Calculated properties

At the optB88-vdW//rev-vdW-DF2 level, CH3CH(CH3)CH(CH3)CH3(a) → CH3CH(CH3)C(CH3)CH3(a) + H(a) on the (110) face of CsCl-prototype RuSi terminated by both Ru and Si (remark: not checked against measurements) shows an energy of reaction with all species adsorbed separately of 0.66 eV.